DD-r²SCANH+SOC run on Zn2GeO4 (space group #74) finished: calculated bandgap = 4.10 eV; vs lab value: Zn2GeO4 (willemite, R-3): band gap 4.6 eV
RPA@r²SCAN run on 4H-SiC (space group #186), initial symmetry P63mc finished: formation energy from the elements = -0.34 eV per atom; vs lab value: formation enthalpy -66.6 kJ/mol (4H)
r2SCAN run on Zn3Sn3Sb5P (space group Cm) finished: cell volume per atom = 29.8 Å^3/atom
GFN1-xTB (tight binding) run on hexagonal close-packed Ru, +1% strain applied along the [1-100] axis finished: softest optical mode frequency at q = 0 (negative if unstable) = 154.4 cm^-1
TM run on Cs2SeI4 (space group I4/mmm), +3% biaxial strain in the (001) plane finished: calculated smallest valence-to-conduction band gap at the same k-point = 1.767 eV
MACE-MPA-0 (machine-learned potential) run on Sr2TlInBr5Cl (space group P1) finished: shear modulus (VRH average) = 5.45 GPa, isotropic Young's modulus in the Voigt–Reuss–Hill (VRH) scheme = 14.69 GPa, maximum phonon frequency at Γ (simulation cell) = 185.6 cm^-1, mixing enthalpy with respect to R3 Sr2TlInBr6 and R3 Sr2TlInCl6 = 0.483 meV atom⁻¹, VRH Poisson's ratio = 0.347, longitudinal sound velocity vl (polycrystalline) = 2.442 km s⁻¹
PBEsol run on Cu3Rh4Ge2 (space group #164) finished: K0 = 216 GPa
r2SCAN run on BaHg (space group Pm-3m) finished: cell volume per atom = 36.5 Å^3/atom
r2SCAN run on tetragonal CaWO4, +1.5% [001]/[110] shear strain finished: softest optical mode frequency at q = 0 (negative if unstable) = 84.64 cm^-1, mean electronic dielectric constant ε∞ = 3.606, zero-frequency electronic refractive index (directional average) = 1.899; vs lab value: unstrained CaWO4 (I41/a): electronic permittivity 3.5 (single crystal, along c); unstrained CaWO4 (scheelite, I41/a): refractive index 1.93 (single crystal, at 589 nm, mean of the principal indices)
r2SCAN run on BaTa2As2O11 (space group #166), (11-20) biaxial strain, ε∥ = +2.4%, ε⊥ = 0 finished: softest optical mode frequency at q = 0 (negative if unstable) = -64.73 cm^-1, mean electronic dielectric constant ε∞ = 3.535, zero-frequency electronic refractive index (directional average) = 1.880
PET-OMAD-S (machine-learned potential) run on YAgSn (space group P-6m2) finished: C44 = 45.56 GPa, maximum phonon frequency at Γ (simulation cell) = 175.9 cm^-1, VRH Poisson's ratio = 0.270, longitudinal sound velocity vl (polycrystalline) = 4.047 km s⁻¹, polycrystalline transverse sound velocity = 2.271 km s⁻¹, elastic-constant Debye temperature TD = 264.8 K
MACE-MPA-0 (machine-learned potential) run on Cd4Zn2Al (space group #139) (remark: doubtful: it relaxed to a cell whose proportions differ from the given one's by over 8%) finished: formation energy from the elements = 0.13 eV per atom